Calculations on Pt₃Cu₂Ge in No. 65 with MACE-MPA-0 (machine-learned potential) (remark: without LO-TO splitting) yield a highest zone-center phonon frequency of 197 cm⁻¹.

Calculations on TiIrCu in No. 63 (with the lattice vectors of ZrIrCu) with HSE06 (remark: without LO-TO splitting) yield a highest zone-center phonon frequency of 227 cm⁻¹.

With PBEsol, we obtain for Al₂AsSb in No. 122 (remark: doubtful) a mean electronic relative permittivity of 11.00, a mean lattice thermal conductivity at 300 K of 29.68 W/(m K), a lattice thermal conductivity across the c axis at 300 K of 30.11 W/(m K), a lattice thermal conductivity along the c axis at 300 K of 28.81 W/(m K), a mean lattice thermal conductivity at 300 K with a single isotope of each element of 30.11 W/(m K) and a long-wavelength refractive index (mean over directions) of 3.317.

Calculations on CsRbPb₂Cl₆ in No. 31 (with the lattice vectors of CsRbPb₂Br₆) with HSE06 yield a calculated band gap of 4.2 eV.

Calculations on Mg₂YAu₂ in No. 139 with HSE06 yield a lowest optical phonon at the zone centre (negative if imaginary) of 67.25 cm⁻¹.

Calculations on AlSiCN in No. 156 (+3% (112̄0) biaxial strain) with PET-OMAD-S+D3(BJ) (machine-learned potential) yield an energy relative to the unstrained cell of 25.70 meV/atom and a mean in-plane stress, positive in tension of 13.02 GPa.

With optB86b-vdW, we obtain for Fe3PdB2 in Fmm2 a density of states within about 0.2 eV of the Fermi level of 0.597 states/eV per atom, a spin polarisation near the Fermi level of -21.22 % and a largest spin moment on one atom of 2.273 μB.

With MACE-MPA-0 (machine-learned potential), we obtain for La₂Zn₂AsSbO₂ in No. 99 a volume of 20 Å³ per atom.

With HSE06, we obtain for RbBrF₆ in No. 166 (-1.5% (101̄0) biaxial strain) a calculated smallest direct gap of 5.369 eV, an energy relative to the unstrained cell of 0.598 meV/atom and a mean in-plane stress, positive in tension of -0.368 GPa.

Calculations on Cu₂CdPbSTe₃ in No. 8 (with the lattice vectors of Cu₂CdGeSTe₃) with SevenNet-0 (machine-learned potential) (remark: without LO-TO splitting) yield a highest zone-center phonon frequency of 331 cm⁻¹.

With MACE-MPA-0 (machine-learned potential), we obtain for In₃As₂ in No. 164 (remark: doubtful: it relaxed to a cell whose proportions differ from the given one's by over 8%) a volume of 29 Å³ per atom.

With PBEsol, we obtain for WCu₄Al₃ in No. 139 an elastic constant C33 of 194.2 GPa, an elastic constant C44 of 112.4 GPa, a Poisson's ratio (Hill average) of 0.295, a longitudinal speed of sound in a polycrystal of 5.586 km/s, a transverse speed of sound in a polycrystal of 3.014 km/s and an elastic Debye temperature of 425.7 K.